When a Ca dopant on a Ga site adjacent to a Ti dopant on a Ga site in β-gallia (C2/m) (charge +1, spin 1/2, on the Ga site with 6 O at a mean 2.00 Å and the Ga site with 6 O at a mean 2.00 Å, about C1 symmetry, nucleus: Ti with 6 O at 1.81 to 2.11 Å, part of the defect, 5.12 Å from the atom with the most spin) is calculated with PBEsol on HSE06 geometries, the ∫(ρ↑ − ρ↓) dV over the atom's Voronoi cell is 0.000 electrons.